crystal, space group, case, functional, remark, mean electron effective mass [electron masses]
Sn3S2Se4, "C2/m, no. 12", "atomically thin sheet, 2 ML", PBE+D3(BJ), doubtful, 0.34